We ran r2SCAN+rVV10 on Ga2ZrCl6 (No. 14) and found that its atomic volume is 26.5 Å^3/atom.

When ZnInON (No. 29) is calculated with r2SCAN+rVV10, the atomic volume is 13.6 Å^3/atom.

We ran r²SCAN on V8Tc (No. 148) and found that its atomic volume is 13.4 Å^3/atom.

When CaScAs (No. 139) is calculated with r²SCAN, the atomic volume is 23.8 Å^3/atom.